Simulation summary

| Compound | Symmetry | Theory | Bulk modulus [GPa] |
|---|---|---|---|
| Cu2MnGeSe4 | I-42m | PET-OMat-S (machine-learned potential) | 58 |